Within HSE06, geikielite (MgTiO₃) (R3̄) is found to have a theoretical least direct gap of 5.33 eV. Experiment gives it a band gap of 3.7 eV (geikielite).